crystal & symmetry & theory & result \\
\hline
AuBrF$_{2}$ & Pnna & r2SCAN+rVV10 & Au-site V$_{zz}$ -8.49 ×10²¹ V/m²; electric field gradient asymmetry η at the gold nucleus 0.07; magnitude of e²qQ/h at the Au site 112 MHz; highest zero-field quadrupole resonance frequency of the Au nuclei 56.2 MHz \\
IrMg$_{4}$Ge & C2/c & r²SCAN & Ir-site V$_{zz}$ -45.4 ×10²¹ V/m²; electric field gradient asymmetry η at the iridium nucleus 0.09; magnitude of e²qQ/h at the Ir site 896 MHz; highest zero-field quadrupole resonance frequency of the Ir nuclei 448 MHz \\
PdIrTi$_{4}$ & P4/mmm & r²SCAN & Ir-site V$_{zz}$ -12.4 ×10²¹ V/m²; electric field gradient asymmetry η at the iridium nucleus 0.00; magnitude of e²qQ/h at the Ir site 244 MHz; highest zero-field quadrupole resonance frequency of the Ir nuclei 122 MHz \\
Sn$_{4}$AuAg & P2/m & r²SCAN & Au-site V$_{zz}$ -2.26 ×10²¹ V/m²; electric field gradient asymmetry η at the gold nucleus 0.78; magnitude of e²qQ/h at the Au site 29.9 MHz; highest zero-field quadrupole resonance frequency of the Au nuclei 16.4 MHz \\
AuRhCa$_{4}$ & P4/mmm & r²SCAN & Au-site V$_{zz}$ -1.96 ×10²¹ V/m²; electric field gradient asymmetry η at the gold nucleus 0.00; magnitude of e²qQ/h at the Au site 26.0 MHz; highest zero-field quadrupole resonance frequency of the Au nuclei 13.0 MHz \\
AcAlOsO6 & P312 & r²SCAN & Os-site V$_{zz}$ -24.2 ×10²¹ V/m²; electric field gradient asymmetry η at the osmium nucleus 0.20; magnitude of e²qQ/h at the Os site 504 MHz; highest zero-field quadrupole resonance frequency of the Os nuclei 253 MHz \\
Sn$_{4}$Au$_{4}$ZrHf$_{2}$ & I$\bar{4}$2m & r²SCAN & Hf-site V$_{zz}$ -0.88 ×10²¹ V/m²; magnitude of e²qQ/h at the Hf site 71.9 MHz; highest zero-field quadrupole resonance frequency of the Hf nuclei 15.4 MHz \\
In$_{8}$Au$_{2}$Rh$_{3}$ & Cmmm & r²SCAN & Au-site V$_{zz}$ 3.10 ×10²¹ V/m²; electric field gradient asymmetry η at the gold nucleus 0.01; magnitude of e²qQ/h at the Au site 41.0 MHz; highest zero-field quadrupole resonance frequency of the Au nuclei 20.5 MHz \\